Task: estimate the DFT (PBEsol) result for Nb$_{5}$Mo (space group Cmmm).
Answer: bulk modulus 196 GPa

Q: What does PET-OMAD-S (machine-learned potential) give for GaB$_{3}$AsBi$_{3}$ (space group Cm)?
A: The bulk modulus is 74 GPa.